Calculated properties

DFT-r2SCAN gives WPt9In2 (P4/mmm) a nearest neighbours (Pt–Pt) of 2.73 Å, a nearest neighbours (W–Pt) of 2.73 Å and a nearest neighbours (Pt–In) of 2.81 Å.

DFT-r2SCAN predicts that Y2MgPt4Al3 (P-4m2) has a nearest neighbours (Pt–Al) of 2.46 Å, a nearest neighbours (Mg–Pt) of 2.62 Å and a nearest neighbours (Y–Pt) of 3.13 Å.

DFT-r2SCAN gives Ti₄Ni₂Ga₅ (P2/m, monoclinic) a nearest neighbours (Ni–Ni) of 2.46 Å, a nearest neighbours (Ni–Ga) of 2.49 Å, a nearest neighbours (Ti–Ni) of 2.52 Å and a nearest neighbours (Ga–Ga) of 2.60 Å.

DFT-r2SCAN predicts that YSc₅Au₆ (Immm, orthorhombic) has a nearest neighbours (Sc–Au) of 2.87 Å and a nearest neighbours (Y–Au) of 3.05 Å.

DFT-r2SCAN predicts that Rb₂Pu₃O₈(TeO₃)₂ (P1̄, triclinic) has a nearest neighbours (Pu–O) of 1.77 Å, a nearest neighbours (Te–O) of 1.86 Å and a nearest neighbours (Rb–O) of 2.89 Å.

DFT-r2SCAN gives Rh₂PdSi₂ (P4/mbm, tetragonal) a nearest neighbours (Rh–Si) of 2.44 Å and a nearest neighbours (Pd–Si) of 2.63 Å.

DFT-r2SCAN predicts that CaPdScO₄ (C2/c, monoclinic) has a nearest neighbours (Pd–O) of 2.03 Å, a nearest neighbours (Sc–O) of 2.12 Å and a nearest neighbours (Ca–O) of 2.27 Å.

DFT-r2SCAN gives Sc₂CoSn₆ (Cmmm, orthorhombic) a nearest neighbours (Co–Sn) of 2.64 Å, a nearest neighbours (Sn–Sn) of 2.92 Å and a nearest neighbours (Sc–Sn) of 3.06 Å.

DFT-r2SCAN gives Ac₂PtZn₃ (Pmm2, orthorhombic) a nearest neighbours (Zn–Zn) of 2.58 Å, a nearest neighbours (Pt–Zn) of 2.64 Å, a nearest neighbours (Ac–Pt) of 3.26 Å and a nearest neighbours (Ac–Zn) of 3.28 Å.

r²SCAN+rVV10 predicts that CaIn₃Bi₂ (C2/c, monoclinic) has a nearest neighbours (In–Bi) of 3.08 Å, a nearest neighbours (In–In) of 3.27 Å and a nearest neighbours (Ca–In) of 3.32 Å.

DFT-r2SCAN predicts that VRh₂Al₃ (P4/mmm, tetragonal) has a nearest neighbours (Rh–Al) of 2.57 Å and a nearest neighbours (V–Al) of 2.68 Å.

DFT-r2SCAN gives CrRuIr₆ (P4/mmm, tetragonal) a nearest neighbours (Cr–Ir) of 2.70 Å, a nearest neighbours (Ir–Ir) of 2.70 Å and a nearest neighbours (Ru–Ir) of 2.70 Å.